- ScGaZnO4 in R3m, -0.75% biaxial strain in the (0001) plane: LDA cell volume per atom 10.9 A^3/atom